First-principles data

bilayer NiTe2 by r2SCAN+rVV10 => normal stiffness 94.1 GPa/nm, shear stiffness 12.7 GPa/nm, gap between the layers' outermost nuclei 2.77 Å
Ge4As2Te7 (0001) (R-3m)/Bi2Te2Se (0001) (R-3m) interface, coincidence cell 2 by r2SCAN+rVV10 => work of separation 0.246 J/m², shortest distance across 3.64 Å
tin monosulfide (100) (Pnma)/barium titanate (010) (Amm2) interface by r2SCAN+rVV10 => work of separation 0.504 J/m², shortest distance across 2.34 Å, interface dipole 0.554 eV
platinum manganese (001) (P4/mmm)/zinc telluride (100) (F-43m) interface by r2SCAN+rVV10 => shortest distance across 2.54 Å, interface dipole -0.582 eV
Sr2PdSn6 (Cmce) by GGA-PBEsol => bulk modulus 52 GPa
Pm-3m KNiF3(100) on P4/nmm Bi2OS2(001) by r2SCAN+rVV10 => work of separation 1.24 J/m², shortest distance across 2.40 Å, interface dipole 0.635 eV
barium antimonate (10-11) (P-31m) contacted by pentatitanium trisilicide (10-10) (P6_3/mcm) by r2SCAN+rVV10 with HSE06 band edges (remark: this method failed a lab check: a barrier's change between two metals on one substrate) => electron barrier 0.283 eV, hole barrier 4.58 eV
germanium/In0.5625Al0.4375As0.375P0.625 grown on Ge(110) by HSE06 with spin–orbit coupling => hole barrier from the first layer into the second 0.894 eV, calculated first layer's gap 0.716 eV, calculated second layer's gap 1.73 eV
niobium (111) (Im-3m)/HoMg (111) (Pm-3m) interface, coincidence cell 4 by r2SCAN+rVV10 => work of separation 3.05 J/m², shortest distance across 2.80 Å, contact potential 1.06 eV
Y4HfN5(001) surface (I4) by r²SCAN => surface energy 1.18 J/m2
Y2BiO2 (001) (I4/mmm)/Nb2AlC (0001) (P6_3/mmc) interface by r2SCAN+rVV10 => work of separation 3.24 J/m², shortest distance across 2.80 Å, contact potential 0.274 eV
gallium nitride (110) (F-43m) contacted by nickel disilicide (110) (Fm-3m) by r2SCAN+rVV10 with HSE06 band edges (remark: this method failed a lab check: a barrier's change between two metals on one substrate) => electron barrier 0.607 eV, hole barrier 2.40 eV
R32 Ni3S2(10-11) on Cmcm Ta3N5(001) by r2SCAN+rVV10 (remark: this method failed a lab check: work of separation) => work of separation 1.21 J/m²
film of Ta3Ti on a-Al2O3 by r²SCAN (remark: a learned potential made the glass; this method failed a lab check: effective work function on HfO₂) => effective work function 3.82 eV
zinc fluoride (110) (P4_2/mnm)/zirconium silicate (100) (I4_1/amd) interface by r2SCAN+rVV10 => work of separation 0.828 J/m², shortest distance across 2.09 Å, interface dipole 1.26 eV
lanthanum yttrium oxide (100) (Pnma) contacted by ditantalum boride (001) (I4/mcm) by r2SCAN+rVV10 with HSE06 band edges (remark: this method failed a lab check: a barrier's change between two metals on one substrate) => electron barrier 2.20 eV, hole barrier 4.15 eV
silver chloride (100) (Fm-3m)/germanium dioxide (100) (P4_2/mnm) interface by r2SCAN+rVV10 => work of separation 0.342 J/m², shortest distance across 2.66 Å, interface dipole -0.227 eV
P-6c2 BaTiSi3O9(11-20) on P42/mnm SnO2(101) by r2SCAN+rVV10 with HSE06 band edges => valence offset (film less substrate) -0.655 eV, conduction offset (film less substrate) 1.56 eV
I4/mmm SnF4(001) on F-43m ZnSe(100) by r2SCAN+rVV10 with HSE06 band edges => valence offset (film less substrate) -5.57 eV, conduction offset (film less substrate) -2.36 eV
film of iridium triphosphide (110) (Im-3) on germanium (110) (Fd-3m), coincidence cell 2 by r2SCAN+rVV10 with HSE06 band edges => valence offset (film less substrate) 0.547 eV, conduction offset (film less substrate) 0.572 eV
rhenium (10-11) (P6_3/mmc)/copper (111) (Fm-3m) interface, coincidence cell 2 by r2SCAN+rVV10 => work of separation 4.43 J/m², shortest distance across 2.46 Å, contact potential 0.222 eV
La2Sn2O7 (P2_1/c) by r²SCAN => net magnetic moment 0.00 μB/atom
UMn6Ge6(011) surface (Immm) by r²SCAN => surface energy 1.40 J/m2
film of beryllium telluride (111)A (F-43m) on BaO2H2 (001) (P2_1/c), coincidence cell 2 by r2SCAN+rVV10 with HSE06 band edges => valence offset (film less substrate) 3.74 eV, conduction offset (film less substrate) -0.354 eV